Calculated properties

polar orthorhombic (Pca21) Hf0.5Zr0.5O2 with Sc on 6.25% of the cation sites and H on 3.12% of the anion sites, stress-free, one quasi-random Hf15Zr15Sc2O62H2 cell, single domain, axis 1 the long one and 3 along the polarization as counted from fluorite by r²SCAN+rVV10 (remark: not checked against measurements) → piezoelectric constant e33 -1.35 C/m², piezoelectric constant e31 -1.46 C/m², piezoelectric constant e32 -1.58 C/m², piezoelectric constant e15 -0.23 C/m², piezoelectric constant e24 0.60 C/m²
holmium-doped ZrO2 in the polar Pca2_1 phase, Ho on 12.5% of cation sites with compensating V_O on 3.12% of O sites, zero external stress, one Zr28Ho4O62 SQS supercell, one domain, index 1 for the long axis and 3 for the polar axis, pointing along P relative to fluorite by r²SCAN+rVV10 (remark: not checked against measurements; a more distorted form of the stress-free polar phase is lower) → piezoelectric constant e33 -1.08 C/m², piezoelectric constant e31 -0.33 C/m², piezoelectric constant e32 -1.29 C/m², piezoelectric constant e15 0.03 C/m², piezoelectric constant e24 0.78 C/m²
Pca2₁ ZrO2 with 3.12% La on cation sites and 1.56% H on anion sites, zero external stress, one Zr31LaO63H SQS supercell, one domain, index 1 for the long axis and 3 for the polar axis, pointing along P relative to fluorite by r2SCAN (remark: not checked against measurements) → piezoelectric constant e33 -1.48 C/m², piezoelectric constant e31 -1.95 C/m², piezoelectric constant e32 -1.85 C/m², piezoelectric constant e15 -0.32 C/m², piezoelectric constant e24 0.69 C/m²
wz-GaN:Mg,Hf with 16.7% Mg and 16.7% Hf as percentages of all cation sites, (0001) monodomain film, in-plane biaxial strain 0%, a single quasi-random Ga32Mg8Hf8N48 configuration by LDA (remark: not checked against measurements) → piezoelectric constant e33 1.72 C/m², piezoelectric constant e31 -0.54 C/m², piezoelectric constant e15 -0.30 C/m², piezoelectric constant e31,f of a clamped film -1.34 C/m²
wz-Al0.67Sc0.33N:Mg,Si with 2.08% Mg and 2.08% Si as percentages of all cation sites, zero stress, single Al30Sc16SiMgN48 SQS, monodomain state by PBEsol (remark: not checked against measurements) → piezoelectric constant e33 2.67 C/m², piezoelectric constant e31 -0.75 C/m², piezoelectric constant e15 -0.25 C/m², piezoelectric constant e31,f of a clamped film -2.65 C/m²
cation-codoped polar orthorhombic ZrO2 containing Ca (3.12% of cation sites) and W (3.12% of cation sites), zero external stress, one Zr30CaWO64 SQS supercell, one domain, index 1 for the long axis and 3 for the polar axis, pointing along P relative to fluorite by HSE06 (remark: not checked against measurements) → piezoelectric constant e33 -1.66 C/m², piezoelectric constant e31 -2.77 C/m², piezoelectric constant e32 -2.01 C/m², piezoelectric constant e15 -0.42 C/m², piezoelectric constant e24 0.62 C/m²
hexagonal wurtzite GaN having Ca on 18.8% of its cation sites and compensating vacancies on 6.25% of its N sites, zero stress, single Ga39Ca9N45 SQS, monodomain state by HSE06 (remark: not checked against measurements) → piezoelectric constant e33 1.08 C/m², piezoelectric constant e31 -0.42 C/m², piezoelectric constant e15 -0.33 C/m², piezoelectric constant e31,f of a clamped film -0.79 C/m²
polar orthorhombic (Pca21) ZrO2 with Sc on 12.5% of the cation sites and Mo on 6.25% of the cation sites, stress-free, one quasi-random Zr26Sc4Mo2O64 cell, single domain, axis 1 the long one and 3 along the polarization as counted from fluorite by r2SCAN (remark: not checked against measurements) → piezoelectric constant e33 -2.10 C/m², piezoelectric constant e31 -3.13 C/m², piezoelectric constant e32 -2.44 C/m², piezoelectric constant e15 -0.50 C/m², piezoelectric constant e24 0.57 C/m²
wurtzite GaN doped with 8.33% Cr on the cation sites, zero stress, single Ga44Cr4N48 SQS, monodomain state by r2SCAN (remark: not checked against measurements; the gap is narrow, which makes responses unsure) → piezoelectric constant e33 0.78 C/m², piezoelectric constant e31 -0.37 C/m², piezoelectric constant e15 -0.21 C/m², piezoelectric constant e31,f of a clamped film -0.59 C/m²
Pca2₁ Hf0.5Zr0.5O2 with 6.25% Al on cation sites and 3.12% H on anion sites, zero external stress, one Hf15Zr15Al2O62H2 SQS supercell, one domain, index 1 for the long axis and 3 for the polar axis, pointing along P relative to fluorite by r2SCAN (remark: not checked against measurements) → piezoelectric constant e33 -1.42 C/m², piezoelectric constant e31 -1.84 C/m², piezoelectric constant e32 -1.49 C/m², piezoelectric constant e15 -0.33 C/m², piezoelectric constant e24 0.76 C/m²
polar orthorhombic (Pca21) Hf0.75Zr0.25O2 with Gd on 6.25% of the cation sites and compensating vacancies on 1.56% of the O sites, stress-free, one quasi-random Hf23Zr7Gd2O63 cell, single domain, axis 1 the long one and 3 along the polarization as counted from fluorite by r2SCAN (remark: not checked against measurements) → piezoelectric constant e33 -1.29 C/m², piezoelectric constant e31 -1.60 C/m², piezoelectric constant e32 -1.51 C/m², piezoelectric constant e15 -0.25 C/m², piezoelectric constant e24 0.62 C/m²
wurtzite ZnO with Na on 25% of the cation sites and B on 25% of the cation sites, stress-free, one quasi-random Zn24Na12B12O48 cell, single domain by r²SCAN+rVV10 (remark: not checked against measurements) → piezoelectric constant e33 1.05 C/m², piezoelectric constant e31 -0.32 C/m², piezoelectric constant e15 -0.37 C/m², piezoelectric constant e31,f of a clamped film -0.97 C/m²